Computed values

Crystal & Case & Functional & Remark & ΔBE(Ga 2p3/2) vs. the substrate peak [eV] \\
\hline
bare GaN(10-10) & surface Ga atom (bonded to 3 N, and to O of the adsorbate; 0.1 Å below the adsorbate-free surface's top heavy atom) beside intact adsorbed Mo(CO)6, coverage 1.01 per nm² & PBEsol ΔSCF on r²SCAN+rVV10 geometries & its lab check passed, but had no case like this & 0.39 \\